Calculated properties

CdHg<sub>4</sub>Se<sub>2</sub>Te<sub>3</sub> (space group C2/m); TPSS (remark: doubtful: it includes the strain energy of another functional's geometry); formation energy from the elements: -0.1 eV per atom
DyLuNi<sub>2</sub>Ga<sub>4</sub> (space group Amm2); DFT-PBEsol (remark: not the ground state); formation energy from the elements: -0.7 eV per atom
Fe<sub>3</sub>Al<sub>3</sub>Si (space group R-3m); optB86b-vdW (remark: doubtful: it includes the strain energy of another functional's geometry); formation energy from the elements: -0.3 eV per atom
CaIrFeGe<sub>2</sub> (space group I-4m2); PET-OMat-S (machine-learned potential); formation energy from the elements: -0.5 eV per atom
Y<sub>3</sub>Rh<sub>2</sub>ZnIn<sub>3</sub> (space group P-62m); DFT-r2SCAN; formation energy from the elements: -0.7 eV per atom
Co2Pt5Pd3Si5 (space group R3m); PET-OMat-S (machine-learned potential); formation energy from the elements: -0.2 eV per atom
NaCaYF<sub>6</sub> (space group P3); PET-MAD-S 1.6 (machine-learned potential); formation energy from the elements: -4.1 eV per atom
C<sub>8</sub>H<sub>4</sub>Cr<sub>2</sub>O<sub>8</sub>P<sub>2</sub> (space group Cmce); rVV10; formation energy from the elements: -0.7 eV per atom
LaH<sub>3</sub> (space group P6<sub>3</sub>/mmc); SevenNet-0 (machine-learned potential); formation energy from the elements: -0.6 eV per atom
VFeGaC (space group P-3m1); DFT-r2SCAN; formation energy from the elements: -0.3 eV per atom
Ag<sub>2</sub>HfTeO<sub>6</sub> (space group Fm-3m); DFT-r2SCAN; formation energy from the elements: -1.7 eV per atom
La3Fe2Ge4 (space group C2/m); BEEF-vdW (remark: doubtful: it includes the strain energy of another functional's geometry); formation energy from the elements: -0.5 eV per atom
Ti<sub>7</sub>FeN<sub>2</sub> (space group Fm-3m); DFT-PBEsol (remark: not the ground state); formation energy from the elements: -0.8 eV per atom
Pt<sub>2</sub>VTeSe<sub>5</sub> (space group Cm); WC; formation energy from the elements: -0.4 eV per atom
TiFe<sub>3</sub>In<sub>2</sub> (space group P4/mmm); PET-OMat-S (machine-learned potential); formation energy from the elements: 0.1 eV per atom
La<sub>2</sub>CdZnSb<sub>2</sub>O<sub>2</sub> (space group P-4m2); DFT-PBEsol; formation energy from the elements: -1.8 eV per atom